Formula, System, Functional, "Shortest adsorbate–surface Cl–Ti distance (Cl of the adsorbate, Ti of the surface) [Å]", Shortest distance from the molecule's Mo to an inhibitor's N [Å], "Shortest adsorbate–surface O–Ti distance (O of the adsorbate, Ti of the surface) [Å]", "z(Mo, precursor) − z(top heavy atom, undisturbed layer) [Å]", Bader charge of the adsorbate [e]
bare TiN(100) slab, "MoO2Cl2 adsorbed on a full inhibitor layer of pyrrole (bound by pyrrole → C4H4N* + ½ H2; 3.9 per nm²), less one molecule per cell,, 1.78 nm² supercell", r2SCAN+rVV10, 2.52, 2.15, 1.84, -1.5, -0.70